## alpha-aluminum fluoride, biaxially strained by +1% in the (0001) plane
GGA-PBE results
energy relative to the unstrained cell: 0.483 meV/atom
mean in-plane stress, positive in tension: 0.532 GPa